Simulation summary

optB88-vdW run on BN (No. 42), -1.2% biaxial strain in the (010) plane finished: lowest optical phonon at the zone centre (negative if imaginary) = 705.1 cm⁻¹